| Compound | Space group | Method | k (film, λ = 633 nm) | Film n at 633 nm |
|---|---|---|---|---|
| ordered Mg0.8Zn0.2Se | #160 | r2SCAN with the gap of HSE06, with independent particles | 0.00 | 2.23 |
| 10H-ZnS | - | r2SCAN with the gap of HSE06, with independent particles | 0.00 | 2.36 |
| magnesium niobium oxide Mg4Nb2O9 | #165 | r2SCAN with the gap of HSE06, with independent particles | 0.00 | 2.00 |
| magnesium cadmium zinc sulfide MgCdZn2S4 | #121 | r2SCAN with the gap of HSE06, with independent particles | 0.00 | 2.28 |
| barium calcium titanium oxide BaCaTi2O6 | #123 | r2SCAN with the gap of HSE06, with independent particles | 0.00 | 2.34 |
| Al2GeSe | #122 | r2SCAN+rVV10 with the gap of HSE06, with independent particles | 0.00 | 3.35 |
| Mg2Cd2TeSe3 | #115 | r2SCAN+rVV10 with the gap of HSE06, with independent particles | 0.00 | 2.53 |
| Nb15MoO40F | #5 | r2SCAN with the gap of HSE06, with independent particles | 0.00 | 2.26 |
| In(SeO3)(OH) | P-1 | r2SCAN with the gap of HSE06, with independent particles | 0.00 | 1.82 |
| magnesium zinc arsenide Mg2ZnAs2 | #156 | r2SCAN with the gap of HSE06, with independent particles | 0.15 | 3.71 |
| Tl4As2O7 | C2/c | r2SCAN+rVV10 with the gap of HSE06, with independent particles | 0.00 | 2.24 |
| ReAlGe | I4mm | r2SCAN+rVV10 with the gap of HSE06, with independent particles | 0.33 | 4.66 |
| TiMo(PO4)3 | #9 | r2SCAN with the gap of HSE06, with independent particles | 0.07 | 2.20 |
| lead zirconium titanium oxide Pb5Zr2Ti3O15 | #25 | r2SCAN with the gap of HSE06, with independent particles | 0.00 | 2.40 |
| strontium molybdenum oxide SrMo5O8 | #14 | r2SCAN with the gap of HSE06, with independent particles | 0.98 | 3.81 |
| SiSe2 | #43 | r2SCAN with the gap of HSE06, with independent particles | 0.00 | 2.53 |
| Bi2GeTe4 | #166 | r2SCAN+rVV10 with the gap of HSE06, with independent particles | 5.02 | 7.71 |
| calcium molybdenum oxide CaMo5O8 | #14 | r2SCAN with the gap of HSE06, with independent particles | 0.98 | 3.92 |
| calcium bismuth oxide Ca2Bi10O17 | #1 | r2SCAN+rVV10 with the gap of HSE06, with independent particles | 0.00 | 2.39 |
| NaInSi2O6 pyroxene | - | r2SCAN with the gap of HSE06, with independent particles | 0.00 | 1.66 |
| Ag2Ta4O11 | R-3c | r2SCAN with the gap of HSE06, with independent particles | 0.00 | 2.27 |
| magnesium cadmium zinc sulfide Mg2CdZn2S5 | #119 | r2SCAN with the gap of HSE06, with independent particles | 0.00 | 2.22 |